{"formula": "zinc-blende InP", "sg": "F-43m, no. 216", "case": "As_In, charge +1, spin 1/2, about Td symmetry, nucleus: In with 4 P at 2.55 to 2.56 Å, 6.47 Å from the atom with the most spin, mean of 12 alike", "xc": "PBEsol on HSE06 geometries", "remark": "the isotropic part lacks core polarization", "¹¹⁵In isotropic hyperfine constant [MHz]": -2.01, "axial component of the ¹¹⁵In hyperfine tensor, (A∥ − a_iso)/2 [MHz]": -0.13}
{"formula": "bixbyite In2O3", "sg": "Ia-3, no. 206", "case": "Cr_In, charge +2, spin 1/2, on the In site with 6 O at a mean 2.19 Å, about C2 symmetry, nucleus: In with 6 O at 2.09 to 2.37 Å, 3.86 Å from the atom with the most spin, mean of 2 alike", "xc": "HSE06", "remark": "the isotropic part lacks core polarization", "¹¹⁵In isotropic hyperfine constant [MHz]": 28.9, "axial component of the ¹¹⁵In hyperfine tensor, (A∥ − a_iso)/2 [MHz]": 0.57}